La2Ni15Cu2 (space group No. 166) by r2SCAN -> formation enthalpy -0.12 eV atom⁻¹
dhcp Al (space group P63/mmc) by r2SCAN -> calculated E_g 0.00 eV [experimental value: Al (phase not stated): band gap 0 eV (a metal, no gap)]
V4ZnGeN2 (space group P-6m2) by r2SCAN (remark: metallic, and in good metals electrons carry most of the heat) -> Pugh's ductility index (B/G) 1.38, compressional wave velocity 6.39 km/s, shear wave velocity 3.88 km/s, v_m 4.29 km/s, Debye temperature 561 K, lower limit of lattice thermal conductivity 1.5 W/(m·K)
ZrTaNb4 (space group No. 12) by r2SCAN -> N(E_F) 1.57 per eV per atom
ScPdAg (space group No. 63) by r2SCAN -> absolute value of eQV_zz/h at the palladium nucleus 68.1 MHz, highest Pd NQR frequency 20.3 MHz, electric field gradient V_zz at Ag -7.78 ×10²¹ V/m², Ag-site field-gradient asymmetry parameter 0.05
TlNbWO6 (space group No. 74) by r2SCAN -> non-SOC r2SCAN band gap 3.22 eV
CaYCu (space group No. 107) by r2SCAN -> calcium 3d density of states at the Fermi energy per eV per calcium atom 0.55, yttrium 4d density of states at the Fermi energy per eV per yttrium atom 0.98, copper 3d density of states at the Fermi energy per eV per copper atom 0.091
Sc8ZnGa2 (space group No. 12) by r2SCAN -> occupation n_4p per Ga atom 2.9, DOS-weighted average of E − E_F over occupied Ga 4p states -2.07 eV
Y4NiTe2Se (space group No. 10) by HSE06 -> calculated E_g 0.00 eV
LaCo2PaO6 (space group R-3) by r²SCAN+U -> m_e* (∥ ab) 5.7 m0
KSrLaBr6 (space group No. 163) by r²SCAN with spin–orbit coupling -> valence-band spin splitting 0.00 meV, coefficient α of the SOC-induced valence-band spin splitting 0.00 eV Å, conduction band spin-splitting energy 0.00 meV, spin-splitting coefficient α for conduction electrons 0.00 eV Å
Sr3CoNbO7 (space group P1) by r²SCAN+U -> effective hole mass parallel to a 0.64 m0, hole effective mass at 11° from the normal to the ac plane 0.94 m0
CsCa(CO3)F (space group No. 189) by r2SCAN -> average electron effective mass 0.58 m0
ZrTiNi2Sn2 (space group Pm) by r²SCAN with spin–orbit coupling -> r2SCAN gap with SOC 0.56 eV
ZnSc4N2S (space group No. 187) by r2SCAN -> unscreened free-electron (Drude) plasma energy 2.86 eV, unscreened plasma energy (minimum over polarisation directions) 1.42 eV, lowest plasmon frequency 13.99 eV, solar absorptance of an opaque sample 55 %, T_lum (film thickness 10 nm) 50 %, width of the hyperbolic region 0.00 eV
CuHPO3·2H2O (space group No. 14) by r²SCAN+rVV10 -> shortest H–O bond length 0.97 Å, shortest H–P bond length 1.40 Å, shortest P–O bond length 1.52 Å, shortest Cu–O bond length 1.92 Å
Y2OSeF2 (space group No. 176) by r²SCAN shifted to the HSE06 gap -> ordinary refractive index at 589 nm 2.14, refractive index along the c axis at 589 nm 2.26
thallium(I) arsenate (space group No. 173) by HSE06 -> calculated direct gap E_g^dir 3.58 eV, calculated band-gap energy (incl. SOC) 3.30 eV, calculated lowest direct bandgap including spin-orbit interaction 3.50 eV
Ca2RuIrSi2 (space group No. 115) by r2SCAN -> calcium 3d density of states at the Fermi energy per eV per calcium atom 0.49, ruthenium 4d density of states at the Fermi energy per eV per ruthenium atom 0.43, iridium 5d density of states at the Fermi energy per eV per iridium atom 0.24, silicon 3p density of states at the Fermi energy per eV per silicon atom 0.28
MnAgZn4 (space group No. 123) by r2SCAN -> volume dependence of the magnetic moment, ∂ln m/∂ln V 0.57, B 98.4 GPa
CdGaPS (space group R3m) by r²SCAN with spin–orbit coupling -> valence-band spin splitting 0.00 meV, conduction band spin-splitting energy 0.00 meV
Fe14RhIr (space group No. 123) by r2SCAN -> absolute value of the spin moment μ_S at the Rh site (SOC included) 0.92 μB, absolute value of the spin moment μ_S at the Ir site (SOC included) 0.69 μB, total spin magnetic moment with spin-orbit coupling 39.82 μB per formula unit
Mg6Cu2In (space group No. 71) by r2SCAN -> reflectance at a wavelength of 450 nm 82 %, reflectance at a wavelength of 550 nm 84 %, reflectance at a wavelength of 633 nm 84 %, reflectance at a wavelength of 650 nm 84 %
Ce2SnS5 (space group No. 55), Sn-119 Mossbauer data by r2SCAN -> electric quadrupole splitting at the tin nucleus -0.28 mm/s
AuScTe2 (space group P-421m) by r²SCAN+rVV10 -> electric field gradient V_zz at Sc -1.98 ×10²¹ V/m², Sc-site field-gradient asymmetry parameter 0.84, absolute value of eQV_zz/h at the scandium nucleus 10.5 MHz, highest Sc NQR frequency 2.08 MHz, electric field gradient V_zz at Te 21.9 ×10²¹ V/m², Te-site field-gradient asymmetry parameter 0.96
Ti7MoN8 (space group No. 225) by r2SCAN -> unscreened free-electron (Drude) plasma energy 5.16 eV, lowest plasmon frequency 2.90 eV, transparency window width above the plasmon energy 0.00 eV, negative of the ratio of the real to the imaginary part of the permittivity at 633 nm 2.7, solar absorptance of an opaque sample 23 %, T_lum (film thickness 10 nm) 56 %
BiZr4Te3 (space group No. 59) by r²SCAN+rVV10 -> reflectance dip wavelength 410 nm, dip reflectivity R_dip 39 %
cubic lanthanum oxide (space group No. 206) by r2SCAN -> B_0 119 GPa [experimental value: La2O3 (A-type hexagonal, P-3m1): bulk modulus 113 GPa]
barium magnesium carbonate (space group No. 166) by r2SCAN -> absolute value of eQV_zz/h at the magnesium nucleus 0.709 MHz, highest Mg NQR frequency 0.213 MHz, electric field gradient V_zz at C 3.10 ×10²¹ V/m², C-site field-gradient asymmetry parameter 0.00, electric field gradient V_zz at O 12.2 ×10²¹ V/m², O-site field-gradient asymmetry parameter 1
SnSbSe (space group No. 166) by r²SCAN+rVV10 -> B 25.7 GPa
Sr3Pd2As3 (space group No. 63) by r²SCAN+rVV10 -> N(E_F) 0.27 per eV per atom
Zn2SnGeN4 (space group No. 82) by r2SCAN -> electric field gradient V_zz at Sn -3.51 ×10²¹ V/m², Sn-site field-gradient asymmetry parameter 0.00, electric field gradient V_zz at Ge -0.44 ×10²¹ V/m², Ge-site field-gradient asymmetry parameter 0.00, absolute value of eQV_zz/h at the germanium nucleus 2.08 MHz, highest Ge NQR frequency 0.347 MHz